## orthorhombic ordered Si0.5Sn0.5 (Pmm2), neutral Si vacancy (site 6 of 6), 24-atom cell, Si-rich
PBEsol results
defect formation energy: 2.55 eV

## monoclinic In3GaAl3P7 (Cm)
SOGGA results
calculated widest gap near the Fermi level: 0.987 eV
calculated gap between filled and empty levels: 0.987 eV

## Pd2Si (Fm-3m)
PET-OMat-S (machine-learned potential) results
remark: without LO-TO splitting
top optical phonon: 307 cm-1

## YPd5Sn (P4/mmm), Sc substituting for Y, 25% Sc
r2SCAN+D3(BJ) results
density of states within about 0.4 eV of the Fermi level: 0.201 states/eV per atom

## tetragonal Ca4ZnO5 (I4)
PBEsol results
elastic constant C33: 183.3 GPa
elastic constant C44: 70.93 GPa
Poisson's ratio (Hill average): 0.257
longitudinal speed of sound in a polycrystal: 7.176 km/s
transverse speed of sound in a polycrystal: 4.106 km/s
elastic Debye temperature: 580.3 K

## tetragonal KTaN2 (110) surface (I-42d), 6.1 Å film
HSE06 results
surface energy: 1.78 J/m2

## monoclinic K2SnBr4 (001) surface (C2/m), 15.7 Å film
mBEEF results
remark: doubtful: it includes the strain energy of another functional's geometry
surface energy: 0.15 J/m2

## Ti5TaRu6 (Immm), neutral Ru-on-Ti antisite (site 1 of 3), 24-atom cell
TM results
density of states within about 0.4 eV of the Fermi level: 0.543 states/eV per atom

## rhombohedral ordered ScP0.5As0.5 (R-3m), Sb-on-P substitution, 1 in 13
r2SCAN+rVV10+SOC results
density of states within about 0.4 eV of the Fermi level: 0.130 states/eV per atom

## orthorhombic La3Ga4 (Immm)
SG4 results
volume: 25.1 Å³/atom

## hexagonal Nb4GeC2Sb (P-6m2)
LDA results
remark: doubtful: it includes the strain energy of another functional's geometry
energy of formation: -0.56 eV/atom

## tetragonal ZrNi2Ge3 (I4/mmm)
PBEsol results
density of states within about 0.4 eV of the Fermi level: 0.407 states/eV per atom

## orthorhombic TaMo2WSe8 (Pmm2)
MACE-MPA-0 (machine-learned potential) results
remark: doubtful: it includes the strain energy of another functional's geometry
energy of formation: -0.66 eV/atom

## rhombohedral B4PAs2Sb (11-20) surface (R3m), 8.5 Å film
r2SCAN results
ionization energy: 5.20 eV

## Rb2ZrCl2I4 (C2/m), (001) surface, 6.4 Å film
MS0 results
ionization energy: 6.14 eV

## Mn2AlGaGe2 (Imma)
LDA results
remark: doubtful: it includes the strain energy of another functional's geometry
energy of mixing from MnGaGe and MnAlGe in the P4/nmm structure: -15.36 meV/atom